First-principles data

Q: What does binary-encounter-Bethe (BEB) theory on Hartree-Fock orbitals with an ωB97M-V threshold give for gaseous Nb(NMe2)4 (name: tetrakis(dimethylamido)niobium) (remark: not checked against measurements)?
A: The total electron-impact ionization cross section at 8 eV is 0.383 Å², the total electron-impact ionization cross section at 10 eV is 1.17 Å², the total electron-impact ionization cross section at 12 eV is 2.52 Å², the total electron-impact ionization cross section at 15 eV is 5.48 Å² and the total electron-impact ionization cross section at 20 eV is 12.9 Å².

Task: estimate the rev-vdW-DF2 result for WO2Cl adsorbed on (112)-oriented, Si-terminated tetragonal WSi2 after prior adsorption of 12.9 O atoms/nm² (1.24 nm² cell) (remark: the surface itself rearranges; the layer rearranges into a higher form than its reference, and a lower one may exist; may include a further rebuilding of the surface).
Answer: net charge of the adsorbed species by Bader analysis -1.79 e, adsorption-induced work function change 0.18 eV and highest-frequency harmonic mode of the adsorbate 697 cm^-1